DFT results

| crystal | space group | theory | remark | result |
|---|---|---|---|---|
| RuSi$_{15}$C$_{16}$ | Cm | DFT-r2SCAN | - | magnetic moment 0.00 Bohr magnetons per atom |
| Dy2OS2 | Pnma | DFT-r2SCAN | 4f levels left out | theoretical energy gap 2.60 eV |